Computed values

Task: estimate the LDA result for the (111) surface of L12 Fe3Ga [Pm-3m] (6.3 Å film).
Answer: surface energy per unit area 2.3 J m-2

Task: estimate the PBEsol result for a (110) slab of Mn$_2$PdNi (about 8 Å thick (on the ordered crystal's own axes), with Co for the outermost Mn).
Answer: DOS within ~0.2 eV of E$_F$ 1.122 states/eV per atom, degree of spin polarisation around E$_F$ -68.08 % and maximum site-projected spin moment 3.377 Bohr magnetons

Task: estimate the RPBE result for gold (100) [I4/mmm, tetragonal] (8.5 Å film).
Answer: DOS within ~0.2 eV of E$_F$ 0.294 states/eV per atom

Task: estimate the HSE06@PBE result for ordered Ge$_{0.4}$Si$_{0.6}$ [C2/m, monoclinic].
Answer: calculated minimum vertical band gap 1.418 eV

Q: What does PET-MAD-S 1.6 (machine-learned potential) give for substitutional Ga on the Ge site (next to 2 Ge and 2 Si) in ordered Si$_{0.5}$Ge$_{0.5}$ [Pmma, orthorhombic] (1 in 16)?
A: The ΔE$_{sub}$ is 0.0 eV.

Q: What does PBEsol give for 2H-carborundum [P6$_3$mc, hexagonal] (remark: doubtful: it includes the strain energy of another functional's geometry)?
A: The enthalpy of formation is -0.3 eV per atom.
Experiment gives SiC (cubic, beta, F-43m) a formation enthalpy of -65.3 kJ/mol (298.15 K).

Task: estimate the WC result for neutral B on the As site in boron subarsenide [R$\bar{3}$m, rhombohedral] (28-atom cell, As-rich) (remark: doubtful: it includes the strain energy of another functional's geometry).
Answer: formation energy 4.2 eV

Q: What does r²SCAN give for As substituting for Ge in GeSi4C [P3m1] (1 in 4)?
A: The DOS within ~0.4 eV of E$_F$ is 0.143 states/eV per atom.

Task: estimate the PBE result for substitutional Pb on the Sr site in SrCaTi$_2$O$_6$ [I$\bar{4}$2m, tetragonal] (1 in 4).
Answer: ΔE$_{sub}$ 4.4 eV

Q: What does LAK give for stishovite (SiO2) [P42/mnm]?
A: The harmonic mean of the directional hole effective masses is 1.259 m0.

Task: estimate the HSE06@PBE result for CaSnO$_2$ [P4mm, tetragonal].
Answer: calculated energy band gap 2.4 eV

Q: What does PBE give for Na$_2$Au$_2$TeSe (010) [Amm2, orthorhombic] (4.7 Å film)?
A: The IP is 3.8 eV.

Q: What does PBEsol give for the (010) surface of W3Mo [P21/m] (8.9 Å film)?
A: The calculated energy band gap is 0.0 eV.

Q: What does PBE give for the (100) surface of Ca6AuMg [C2/m] (11.8 Å film)?
A: The DOS within ~0.2 eV of E$_F$ is 1.031 states/eV per atom.

Q: What does PET-OMat-S (machine-learned potential) give for PtAu$_5$ (100) [C2/m, monoclinic] (7.1 Å film)?
A: The surface energy per unit area is 0.8 J m-2.

Task: estimate the PET-OMAD-S (machine-learned potential) result for AuCuSn$_2$ [P$\bar{3}$m1, trigonal].
Answer: stiffness matrix element C44 36.44 GPa